Ti₂VTe₄ in No. 8 by r2SCAN -> log moment slope with log volume 0.79, hydrostatic bulk modulus 50.2 GPa
Mg₂Al₂Te₅ in No. 164 by r²SCAN+rVV10 -> hole mass (in the ab plane) 0.92 m_e
CuRhAsO₆ in No. 163 by r2SCAN -> calculated band gap 0.00 eV
NbIBrCl₂ in No. 71 by r²SCAN+rVV10 -> electron density of states mass 3.9 m_e, effective density of conduction states at 300 K 1.9e+20 per cm³, distance to the next conduction band 0.24 eV, hole mass 7.4 m_e, hole density of states mass 15 m_e, effective density of valence states at 300 K 1.4e+21 per cm³